Calculated properties

According to LDA, NiSi2 (Fm-3m) (-2.4% uniaxial strain along [001], other dimensions held) has an electronic density of states near the Fermi level (within about 0.2 eV) of 0.289 states/eV per atom, an average Fermi velocity of 6.509 10⁵ m/s, a total energy per atom referenced to zero strain of 4.723 meV/atom and a stress along the uniaxial loading direction (positive for tension) of -5.061 GPa. At the PW91 level, LaIr5 (P6/mmm, no. 191) (lattice parameters set to LaNi5 values) shows an electronic density of states near the Fermi level (within about 0.2 eV) of 0.975 states/eV per atom. At the PBE+D3(BJ) level, B2 AgCd shows an electronic density of states near the Fermi level (within about 0.2 eV) of 0.246 states/eV per atom, an average Fermi velocity of 14.93 10⁵ m/s, a Hill-averaged shear modulus GH of 21.57 GPa, a polycrystalline Young's modulus (Hill) of 60.02 GPa, an elastic stiffness c11 of 95.57 GPa and an elastic stiffness c12 of 90.28 GPa. At the r2SCAN level, RuCo3Si4 (R3) shows an electronic density of states near the Fermi level (within about 0.2 eV) of 0.377 states/eV per atom, an electron spin polarization in an energy window around EF of -60.82 % and a largest local spin magnetic moment μ_spin of 0.433 μ_B. According to PBE+D3(BJ), ScInSe2Te (R3m) (on the lattice of ScGaSe2Te) (remark: doubtful) has an electronic density of states near the Fermi level (within about 0.2 eV) of 0.181 states/eV per atom. At the PBEsol level, LiOsO3 (R-3c) (-1.5% biaxial strain in the (0001) plane) shows an electronic density of states near the Fermi level (within about 0.2 eV) of 0.565 states/eV per atom, a total energy per atom referenced to zero strain of 4.175 meV/atom and an average in-plane stress (σxx + σyy)/2 (tensile > 0) of -4.587 GPa. At the PBE level, Ni2CuSn (Amm2, no. 38) (under an applied pressure of 3 GPa) shows an electronic density of states near the Fermi level (within about 0.2 eV) of 0.616 states/eV per atom. According to vdW-DF-cx, Ga4NPAs2 (R3m, no. 160) has an electronic density of states near the Fermi level (within about 0.2 eV) of 0.070 states/eV per atom.